## the gas-phase dissociative ionization e⁻ + NbMe2 → NbMe + CH3⁺ + 2 e⁻
B2GP-PLYP-D3(BJ)//ωB97X-D3(BJ) results
remark: not checked against measurements
reaction threshold energy from thermochemistry at 0 K: 12.59 eV

## H:Si(001)-2×1, band of the Ge-B stretch of BH2 bonded to two Ge (mixed with the skeletal bend at GeH bonded to B, Ge and two Si; the higher in wavenumber of 2 such; one mode per cell) at the reacting site after the step BH3(g) + H* → BH2* + H2(g) (at a surface Ge atom next to Ge), 2.4 nm² cell
DFT (PBEsol) results
remark: not checked against measurements; the product may have lower forms
integrated IR absorption intensity per cell, polarised along the surface normal: 0.4 km/mol

## β-Si3N4(0001) with 6.0 NH2 and 6.0 NH per nm², etch step (*N)2(*NH)Si(NH2) + HF(g) → (*N)2SiF(NH2)···*NH2 (HF adding across the Si-N back bond (to *NH), with a neighbouring group of the surface as the proton's relay), 1.50 nm² cell
HSE06-D3(BJ)//r2SCAN+rVV10 results
remark: not checked against measurements
initial-state adsorption energy E_ads (negative values indicate binding): -0.72 eV
energy of reaction, separated reactants to product: 0.41 eV

## hafnium oxide (Pca2_1, orthorhombic), fluorine–hydrogen complex (F_O–H_i), in its lowest form at each charge
DD-r2SCAN results
remark: not checked against measurements
algebraically smallest eigenvalue of Pij, the elastic dipole tensor, in the -2 charge state with EF at the valence-band edge (positive if the crystal expands): 1.8 eV
intermediate principal value of the elastic dipole tensor (positive = expansive) for charge state -2, Fermi level at the VBM: 9.7 eV
P1 in the -2 charge state for EF = Ev (elastic dipole principal values ordered P1 ≥ P2 ≥ P3, positive for dilatation of the crystal): 19.7 eV

## bare W(110), reaction MoCl5 → MoCl4* + Cl* at a full inhibitor layer of bis(dimethylamino)dimethylsilane (bound by SiMe2(NMe2)2 → SiC4H12N* + C2H6N*; 1.3 per nm²), less one molecule per cell,, 1.48 nm² cell
optB88-vdW//r2SCAN+rVV10 results
remark: not checked against measurements
ΔETS (vs. separated reactants): -5.58 eV
transition-state energy relative to the adsorbed state: 0.40 eV
ΔETS = ETS(with inhibitor) − ETS(without inhibitor), best site on each surface: 0.41 eV
final-state energy with products adsorbed, relative to reactants at infinite separation: -5.88 eV

## IrF4 adsorbed on Ir(211)
optB88-vdW//rev-vdW-DF2 results
remark: the same calculation in rev-vdW-DF2 missed its lab check on binding energies; some starts fell apart, so it may be short-lived
free energy of adsorption with harmonic vibrational contributions at 200 °C and 10 Pa: -2.06 eV
free energy of adsorption with harmonic vibrational contributions at 300 °C and 10 Pa: -1.80 eV
free energy of adsorption with harmonic vibrational contributions at 400 °C and 10 Pa: -1.54 eV

## an isolated pair of neutral P and K atoms, lowest electronic state found, spin-unrestricted
scalar-relativistic r2SCAN results
number of spin-up minus spin-down electrons with the atoms 0.15 Å apart: 2
number of spin-up minus spin-down electrons with the atoms 0.2 Å apart: 2
number of spin-up minus spin-down electrons with the atoms 0.25 Å apart: 2
number of spin-up minus spin-down electrons with the atoms 0.3 Å apart: 2
number of spin-up minus spin-down electrons with the atoms 0.35 Å apart: 0.00
number of spin-up minus spin-down electrons with the atoms 0.4 Å apart: 0.00

## cluster of 6 Rh atoms on the bare NiAl(110) surface, lowest flat-lying form
r2SCAN+rVV10 results
minimum Rh-Rh interatomic distance in the cluster: 2.57 Å
shortest bond length to surface Al: 2.35 Å
Bader charge transfer from the cluster to the support (positive when the cluster loses electrons): -4.56 e
Hirshfeld net spin population N↑ − N↓ of the cluster: 3.4 μ_B
adhesion energy from a single-point free-cluster reference at the supported geometry (positive if bound): 17.07 eV

## a-InGaZnO4 model prepared by cooling at 3 K/ps, O atom (of those within 4 Å) whose 1s level changes most at an O vacancy holding one H (charge -1; with two electrons trapped on metals)
r2SCAN ΔSCF results
remark: not checked against measurements; a learned potential made the glass; some sites may ionize in a larger cell; some sites include a lasting rearrangement of the glass; most sites are probably less stable than at charge +1
O 1s binding energy shift scatter (1σ, 19 sites): 0.42 eV

## titanium trialuminide (I4/mmm, tetragonal), germanium diffusion by exchange with a vacancy, on Al's site, paired with a vacancy of Al
r2SCAN meta-GGA results
net Bader charge of the Ge atom in the transition state: -1.53 e
local magnetic moment on Ge in the transition state: 0.0 μ_B
relaxation volume at the saddle point: -2.6 Å^3
d_min(Ge-Al) at the TS: 2.68 Å
d_min(Ge-Ti) at the TS: 2.80 Å

## an isolated pair of neutral S and Cu atoms, lowest electronic state found, head-on collision, by centre-of-mass energy
scalar-relativistic Hartree-Fock results
remark: not checked against measurements
apsis of the collision at 1000 eV: 0.4806 Å
apsis of the collision at 3000 eV: 0.322 Å

## surface decomposition of SiBr2I2* to SiBr2I* + I* on the Si termination of TiSi2(111) in the C54 phase
rev-vdW-DF2 results
remark: this method missed its lab check
Ea from the adsorbed reactant: 0.12 eV
ETS relative to the gas-phase reactant: -0.56 eV